Computed values

amorphous In-Ga-Zn oxide (In:Ga:Zn = 1:3:6), 42 Zn atoms, defect-free, quenched sample 5 by r²SCAN (remark: such values missed their lab check; a learned potential made the glass) => mean absolute C_Q(⁶⁷Zn) (all sites) 20.5 MHz, mean absolute ⁶⁷Zn quadrupolar coupling constant C_Q over the 32 sites coordinated by 4 O atoms 20.2 MHz, mean absolute ⁶⁷Zn quadrupolar coupling constant C_Q over the 9 sites coordinated by 5 O atoms 16.9 MHz
amorphous Ga-Zn-O with Ga:Zn = 2:1, 24 Zn atoms, sample 7, generated by quenching, no defect introduced by HSE06 on r2SCAN geometries (remark: such values missed their lab check; a learned potential made the glass) => mean absolute C_Q(⁶⁷Zn) (all sites) 26.0 MHz, mean absolute ⁶⁷Zn quadrupolar coupling constant C_Q over the 21 sites coordinated by 4 O atoms 26.9 MHz, mean absolute ⁶⁷Zn quadrupolar coupling constant C_Q over the 3 sites coordinated by 5 O atoms 19.7 MHz